intermetallic Nb$_4$Rh$_5$Ir [No. 2]
functional: r²SCAN
average volume per atom: 15.3 Å³/atom

intermetallic BaSr$_2$Zn$_6$Al$_3$ [No. 123]
functional: r²SCAN
average volume per atom: 23.0 Å³/atom

SrCu$_2$GeP [No. 107]
functional: r²SCAN
average volume per atom: 17.4 Å³/atom

intermetallic Zn$_2$In$_3$ [No. 194]
functional: r²SCAN
average volume per atom: 22.5 Å³/atom

strontium gallium germanide (Sr$_2$Ga$_3$Ge) [No. 25]
functional: r²SCAN
average volume per atom: 25.2 Å³/atom

NiInAtO$_6$ [No. 102]
functional: r²SCAN+U
average volume per atom: 12.2 Å³/atom

CuRhSiS$_4$ [No. 74]
functional: r²SCAN
average volume per atom: 16.5 Å³/atom

palladium gallium phosphide (Pd$_5$GaP) [No. 123]
functional: r²SCAN
average volume per atom: 14.8 Å³/atom